Calculated properties

1. Al2Se5 (aluminum selenide) (space group C2/m), two-dimensional structure, N = 2 layers: rVV10 electron affinity (EA) 4.17 eV
2. Ag-Cu compound Ag9Cu (space group Pmmm): DFT-LDA (remark: doubtful: it includes the strain energy of another functional's geometry) formation enthalpy 0.07 eV per atom
3. RbGeO6I (space group P312), neutral Ge self-interstitial, vs. pure elements, 27 atoms/cell: SevenNet-l3i5+D3(BJ) (machine-learned potential) defect formation enthalpy ΔH_f -0.10 eV
4. Sr2ScBiO6 (strontium scandium bismuth oxide) (space group R-3), (11-20) slab, t_film = 8.7 Å: HSE E_vac − E_VBM 6.84 eV
5. In2Ga2PAs3 (space group Pm), neutral P-on-In antisite defect (site 2 of 4), vs. pure elements, 32 atoms/cell: r²SCAN (remark: doubtful) defect formation enthalpy ΔH_f 2.42 eV
6. CsRbAg2HfSe4 (space group P2), Bi substitutional on Hf, 1 in every 4 substituted: GGA-PBEsol substitution energy E_sub 4.79 eV
7. Rb2PdSSe (space group Cmc21), (100) surface, 7.4 Å film: r²SCAN E_vac − E_VBM 2.83 eV
8. AgInGeO4 (space group I-4), neutral O interstitial, 28-atom cell: HSE (remark: doubtful) calculated largest energy gap near the Fermi level 0.736 eV
9. FeCuO3 (space group R-3), (0001) surface, 9.1 Å film: GGA-PBEsol (remark: not the ground state) workfunction 5.32 eV
10. Ir-Cu-Al compound IrCuAl2 (space group Cmme), Zn substitutional on Al (14-fold site), 1 in every 24 substituted: GGA-PBEsol (remark: doubtful) substitution energy E_sub 0.53 eV
11. Y-Ta-Pd compound Y3TaPd12 (space group P4/mmm): SOGGA density of states within about 0.4 eV of the Fermi energy 0.347 states/eV per atom
12. Ge3SeTe2 (space group P3m1), (11-20) slab, t_film = 6.1 Å: HSE calculated E_g (direct) 1.216 eV